bare Mo(110), ordered monolayer of the sulfonic acid C18H38O3S (R-SO3H → RSO3* + ½ H2, R = octadecyl), 4.09 molecules per nm², 2 per cell
functional: rev-vdW-DF2
remark: this kind of calculation missed its lab check; such changes were mostly too negative
change in work function after coating (Δφ): -2.92 eV

clean copper (100) surface, ordered monolayer of the thiol C11H24OS (R-SH → RS* + ½ H2, R = 11-hydroxyundecyl), 4.51 molecules per nm², 2 per cell
functional: rev-vdW-DF2
remark: this kind of calculation missed its lab check; without the metal adatoms that real thiolates bind; such changes were mostly too negative
change in work function after coating (Δφ): -1.88 eV

clean tungsten (110) surface, ordered monolayer of the phosphonic acid C8H19O3P (R-PO(OH)2 → RPO3* + H2, R = octyl), 4.04 molecules per nm², 2 per cell
functional: rev-vdW-DF2
remark: this kind of calculation missed its lab check; such changes were mostly too negative
change in work function after coating (Δφ): -1.68 eV

alpha-phase Al$_{2}$O$_{3}$ with a clean exposed (0001) plane, ordered monolayer of the carboxylic acid C19H38O2 (R-COOH → RCOO* + H*, R = octadecyl, H* on a surface anion), 3.41 molecules per nm², 2 per cell
functional: optB88-vdW on rev-vdW-DF2 geometries
remark: this kind of calculation missed its lab check; such changes were mostly too negative
surface-dipole contribution to the work function change on coating (vacuum-level step, no band bending): -0.76 eV

clean cobalt (0001) surface, ordered monolayer of the carboxylic acid C7H6O2 (R-COOH → RCOO* + ½ H2, R = phenyl), 3.81 molecules per nm², 2 per cell
functional: r2SCAN+rVV10 on rev-vdW-DF2 geometries
remark: this kind of calculation missed its lab check; such changes were mostly too negative
change in work function after coating (Δφ): -1.66 eV

bare Ru(0001), ordered monolayer of the phosphonic acid C2H7O3P (R-PO(OH)2 → RPO3H* + ½ H2, R = ethyl), 3.97 molecules per nm², 1 per cell
functional: optB88-vdW on rev-vdW-DF2 geometries
remark: this kind of calculation missed its lab check; such changes were mostly too negative; noisy by about 0.05 eV
change in work function after coating (Δφ): -2.52 eV

bare rutile TiO2(110), ordered monolayer of the phosphonic acid C12H27O3P (R-PO(OH)2 → RPO3H* + H*, R = dodecyl, H* on a surface anion), 5.23 molecules per nm², 2 per cell
functional: BEEF-vdW on rev-vdW-DF2 geometries
remark: this kind of calculation missed its lab check; sensitive to the slab's thickness; such changes were mostly too negative; not every molecule is bonded to the surface; protons moved, so the layer isn't quite the equation's product
surface-dipole contribution to the work function change on coating (vacuum-level step, no band bending): -1.53 eV

bare monoclinic HfO2(001), ordered monolayer of the carboxylic acid C11H5F17O2 (R-COOH → RCOO* + H*, R = 1H,1H,2H,2H-perfluorodecyl, H* on a surface anion), 3.79 molecules per nm², 1 per cell
functional: optB88-vdW on rev-vdW-DF2 geometries
remark: this kind of calculation missed its lab check; such changes were mostly too negative; includes a rearrangement of the surface
surface-dipole contribution to the work function change on coating (vacuum-level step, no band bending): -0.03 eV

bare (111)-oriented Cu$_{2}$O surface, ordered monolayer of the phosphonic acid C10H6F17O3P (R-PO(OH)2 → RPO3H* + H*, R = 1H,1H,2H,2H-perfluorodecyl, H* on a surface anion), 3.23 molecules per nm², 1 per cell
functional: optB88-vdW on rev-vdW-DF2 geometries
remark: this kind of calculation missed its lab check; such changes were mostly too negative; a non-stoichiometric surface may be more stable; includes a rearrangement of the surface
surface-dipole contribution to the work function change on coating (vacuum-level step, no band bending): 0.27 eV

bare (100)-oriented TiN surface, ordered monolayer of the phosphonic acid C6H7O3P (R-PO(OH)2 → RPO3H* + ½ H2, R = phenyl), 3.74 molecules per nm², 1 per cell
functional: rev-vdW-DF2
remark: this kind of calculation missed its lab check; such changes were mostly too negative
change in work function after coating (Δφ): 0.17 eV

α-quartz SiO2(0001) with 9.7 geminal silanols per nm², ordered monolayer of the aminosilane C15H35NOSi (O-H* + R-SiMe2(NMe2) → O-SiMe2R* + HNMe2, R = 11-hydroxyundecyl), 1.95 molecules per nm², 2 per cell
functional: optB88-vdW on rev-vdW-DF2 geometries
remark: this kind of calculation missed its lab check; such changes were mostly too negative
surface-dipole contribution to the work function change on coating (vacuum-level step, no band bending): -0.68 eV